We ran a learned potential (on structures that it relaxed and DFT didn't) on TlCrF4 [C2/c, #15] (ion: F, by: vacancy, directions: 1) and found that its ML-potential V_F hopping barrier E_mig for the easiest percolating pathway is 0.327 eV.